Computed values

Task: estimate the rev-vdW-DF2 result for NiCp2 adsorbed on bare NiSi(010), in the setting Pnma, whose b is the shortest axis (molecular adsorption, coverage 0.89 nm⁻²) (remark: partly dissociated, with a bond stretched by over 18%; the thin slab distorts; the surface is metastable, as it has a lower form).
Answer: shortest bond from adsorbate C to surface Si 1.95 Å